Compound	Symmetry	Case	Functional	Remark	Result
YCuPb	-	(10-10) film, about 8 Å thick, with Ag for the outermost Cu	PBEsol	-	theoretical band gap 0.00 eV
cubic Sc2FePt	Fm-3m	-	vdW-DF2	-	density of states within about 0.4 eV of the Fermi level 0.599 states/eV per atom
CaCuSb	P63/mmc	(11-20) surface, 4.4 Å film	PBEsol+D3	doubtful: it includes the strain energy of another functional's geometry	surface energy 1.15 J/m²
Cu2O3	Fdd2	Pd substituting for Cu, 1 in 12	PBEsol	-	substitution energy 0.34 eV